DFT results

HSE06 hybrid DFT gives the Cu interstitial in B4C (Cm, no. 8) a minimum Cu–B interatomic distance in charge state +1 of 1.98 Å and a minimum Cu–B interatomic distance in charge state -1 of 1.94 Å.